We ran r²SCAN on HSE06 geometries on Al on Si's site next to interstitial H in 4H-SiC (P63mc) (4H polytype, charge -1, spin 1/2, on the quasi-cubic site of Si, about Cs symmetry, nucleus: Si with 4 C at 1.87 to 1.91 Å and 1 H at 1.94 Å, 1.94 Å from the atom with the most spin, mean of 2 alike) (remark: this charge is never the stable one; the isotropic part lacks core polarization) and found that its ²⁹Si a_iso is -31.5 MHz and its anisotropic part b of the silicon-29 hyperfine interaction (where A∥ = a + 2b) is 0.88 MHz.

We ran PBEsol on HSE06 geometries on Zn on Si's site next to interstitial Cu in diamond cubic Si (Fd-3m) (charge 0, spin 1/2, about Cs symmetry, nucleus: Si with 4 Si at 2.35 to 2.36 Å, 3.86 Å from the atom with the most spin, mean of 2 alike) (remark: the isotropic part lacks core polarization) and found that its ²⁹Si a_iso is -9.23 MHz and its anisotropic part b of the silicon-29 hyperfine interaction (where A∥ = a + 2b) is -3.17 MHz.

When Ta(i) in beta-silicon nitride (charge +2, spin 3/2, about S6 symmetry, nucleus: Si with 4 N at 1.72 to 1.79 Å, 3.47 Å from the atom with the most spin, mean of 6 alike) is calculated with HSE06 (remark: the isotropic part lacks core polarization), the ²⁹Si a_iso is -8.11 MHz and the anisotropic part b of the silicon-29 hyperfine interaction (where A∥ = a + 2b) is -0.48 MHz.

When P on Si's site in Si2N2O (Cmc21) (charge 0, spin 1/2, about C1 symmetry, nucleus: Si with 1 O at 1.63 Å and 3 N at 1.71 to 1.72 Å, 2.98 Å from the atom with the most spin) is calculated with DD-PBE0 on HSE06 geometries (remark: this charge is never the stable one; the isotropic part lacks core polarization), the ²⁹Si a_iso is 6.63 MHz and the anisotropic part b of the silicon-29 hyperfine interaction (where A∥ = a + 2b) is -1.51 MHz.

We ran r²SCAN on HSE06 geometries on S(O) in α-quartz silica (No. 154) (charge +1, spin 1/2, about C1 symmetry, nucleus: Si with 3 O at 1.58 to 1.59 Å and 1 S at 2.17 Å, 2.17 Å from the atom with the most spin, mean of 2 alike) (remark: the isotropic part lacks core polarization) and found that its ²⁹Si a_iso is 21.3 MHz and its anisotropic part b of the silicon-29 hyperfine interaction (where A∥ = a + 2b) is 0.61 MHz.